Computed values

Task: estimate the DFT (r2SCAN) result for the ScTi3In3 (10-10) surface in P63/m (14.2 Å thick).
Answer: surface energy 1.78 J/m²

Task: estimate the PET-OMAD-S (machine-learned potential) result for the (11-20) surface of BaSbAs in P3m1 (9.6 Å film) (remark: doubtful).
Answer: surface energy 0.31 J/m²

Task: estimate the DFT (r2SCAN) result for the Ba2AuCu (11-20) surface in R3m (4.5 Å thick).
Answer: surface energy 0.54 J/m²

Task: estimate the HISS result for the SnZrBr6 (11-20) surface in R-3 (6.8 Å thick) (remark: doubtful: it includes the strain energy of another functional's geometry).
Answer: surface energy 0.11 J/m²